Formula  Symmetry  Case  Functional  Remark  Highest optical phonon frequency at Γ [1/cm]
Pu2O2S  P-3m1  +2.4% uniaxial strain along [0001]  optPBE-vdW  without LO-TO splitting  382
tetragonal La5CSe4  I4, tetragonal  -  SevenNet-0 (machine-learned potential)  without LO-TO splitting  248
monoclinic GaLuO3  C2/m, monoclinic  -  SevenNet-l3i5 (machine-learned potential)  without LO-TO splitting  688
Lu  P63/mmc  -1.5% uniaxial strain along [11-20]  r2SCAN  without LO-TO splitting  127
tetragonal SnGa3Ag12  P4/mmm, tetragonal  -  PET-OMat-S (machine-learned potential)  without LO-TO splitting  150
NaGeP  R3m  -  PBEsol  without LO-TO splitting  364
orthorhombic Ag2SbInSe4  Ama2, orthorhombic  -  MACE-MPA-0 (machine-learned potential)  without LO-TO splitting  208
Hf4WIn3  P4/mmm  -  MACE-MPA-0 (machine-learned potential)  without LO-TO splitting  158